First-principles data

Compound, Case, Method, Remark, "Zr 3d5/2 core ionization energy (relative to the vacuum level of the surface with no adsorbate, calibrated using one experimental peak) [eV]"
hydroxylated (-111) surface of monoclinic ZrO2 with 4.5 bridging OH groups per nm², "surface Zr atom (bonded to 6 O, and to C of the adsorbate; 1.2 Å below the adsorbate-free surface's top heavy atom) beside intact adsorbed MgCp2, surface coverage 0.75 nm⁻²", HSE06 ΔSCF on r2SCAN+rVV10 geometries, "its lab check passed, but had no case like this; partly dissociated, with a bond stretched by over 18%; its calibration, in a metal, may not carry over; a bond of the surface opens; less sure, as electrons probably drifted into a level that the hole pulls down; less sure for a transition metal in a compound", 186.24